hybrid DFT (HSE06) run on TiNb3Ru (space group R3m) finished: K0 = 198 GPa
DFT (PBEsol) run on MgCu2GeSe4 (space group I-42m), -1.5% [001] uniaxial strain (remark: without LO-TO splitting) finished: highest phonon wavenumber at q = 0 (without LO–TO splitting) = 282 cm⁻¹
PET-OMAD-S (machine-learned potential) run on InSb3P2As2 (space group Cm) finished: average volume per atom = 26.6 Å^3/atom
DFT-LDA run on NiAs-type TiSe, +1% equibiaxial strain in (11-20) (remark: without LO-TO splitting) finished: highest phonon wavenumber at q = 0 (without LO–TO splitting) = 275 cm⁻¹